Calculated properties

| compound | symmetry | theory | result |
|---|---|---|---|
| Tl2HgSnS4 | I-42m | r²SCAN+rVV10 | density of states effective mass for electrons 0.59 m_0; CB effective density of states at 300 K 1.1e+19 cm^-3; energy of the next conduction band above the lowest one 1.09 eV; hole eff. mass 0.63 m_0; hole density-of-states effective mass 0.71 m_0; valence-band effective DOS at 300 K 1.5e+19 cm^-3 |
| NaLiGe4O9 | Pca21 | DFT (r2SCAN) | density of states effective mass for electrons 0.41 m_0; CB effective density of states at 300 K 6.5e+18 cm^-3; energy of the next conduction band above the lowest one 0.60 eV; hole eff. mass 2.9 m_0; hole density-of-states effective mass 3.1 m_0; valence-band effective DOS at 300 K 1.4e+20 cm^-3 |
| Hf2Pt2AlBi | I-42d | DFT (r2SCAN) | density of states effective mass for electrons 0.70 m_0; CB effective density of states at 300 K 1.5e+19 cm^-3; energy of the next conduction band above the lowest one 0.47 eV; hole eff. mass 0.98 m_0; hole density-of-states effective mass 3.3 m_0; valence-band effective DOS at 300 K 1.5e+20 cm^-3 |
| Cs4CaBr6 | R-3c | r²SCAN+rVV10 | density of states effective mass for electrons 0.40 m_0; CB effective density of states at 300 K 6.3e+18 cm^-3; energy of the next conduction band above the lowest one 0.64 eV; hole eff. mass 15 m_0; hole density-of-states effective mass 13 m_0; valence-band effective DOS at 300 K 1.2e+21 cm^-3 |
| Rb4Ac3PuS8 | R-3m | r²SCAN+rVV10 | density of states effective mass for electrons 8.2 m_0; CB effective density of states at 300 K 5.9e+20 cm^-3; energy of the next same-spin conduction band above the lowest conduction band 0.00 eV; separation between E_c↑ and E_c↓ 0.70 eV; hole density-of-states effective mass 12 m_0; valence-band effective DOS at 300 K 1.1e+21 cm^-3 |
| Cs2KInBi2 | Ibam | r²SCAN+rVV10 | density of states effective mass for electrons 0.12 m_0; CB effective density of states at 300 K 1.1e+18 cm^-3; energy of the next conduction band above the lowest one 0.57 eV; hole eff. mass 1.1 m_0; hole density-of-states effective mass 2.2 m_0; valence-band effective DOS at 300 K 8e+19 cm^-3 |
| BaScIO6 | P312 | DFT (r2SCAN) | density of states effective mass for electrons 0.70 m_0; CB effective density of states at 300 K 1.5e+19 cm^-3; energy of the next conduction band above the lowest one 2.76 eV; hole eff. mass 6.9 m_0; hole density-of-states effective mass 11 m_0; valence-band effective DOS at 300 K 9.2e+20 cm^-3 |
| Rb2PbCd2Te4 | C2/m | r²SCAN+rVV10 | density of states effective mass for electrons 0.88 m_0; CB effective density of states at 300 K 2.1e+19 cm^-3; energy of the next conduction band above the lowest one 0.08 eV; hole eff. mass 0.74 m_0; hole density-of-states effective mass 2.7 m_0; valence-band effective DOS at 300 K 1.1e+20 cm^-3 |
| SrZnAsH | P3m1 | DFT (r2SCAN) | density of states effective mass for electrons 0.49 m_0; CB effective density of states at 300 K 8.5e+18 cm^-3; energy of the next conduction band above the lowest one 1.35 eV; hole eff. mass 0.54 m_0; hole density-of-states effective mass 0.52 m_0; valence-band effective DOS at 300 K 9.4e+18 cm^-3 |
| LaGaSe2 | Pm | r²SCAN+rVV10 | density of states effective mass for electrons 0.89 m_0; CB effective density of states at 300 K 2.1e+19 cm^-3; energy of the next conduction band above the lowest one 0.96 eV; hole eff. mass 0.42 m_0; hole density-of-states effective mass 0.43 m_0; valence-band effective DOS at 300 K 7e+18 cm^-3 |
| K3LiBe2H8 | P-3m1 | DFT (r2SCAN) | density of states effective mass for electrons 1.0 m_0; CB effective density of states at 300 K 2.5e+19 cm^-3; energy of the next conduction band above the lowest one 0.89 eV; hole eff. mass 1.9 m_0; hole density-of-states effective mass 3.2 m_0; valence-band effective DOS at 300 K 1.4e+20 cm^-3 |
| MgNi4O8 | R-3m | r²SCAN+U | density of states effective mass for electrons 3.0 m_0; CB effective density of states at 300 K 1.3e+20 cm^-3; energy of the next same-spin conduction band above the lowest conduction band 0.06 eV; hole eff. mass 9.5 m_0; hole density-of-states effective mass 13 m_0; valence-band effective DOS at 300 K 1.1e+21 cm^-3 |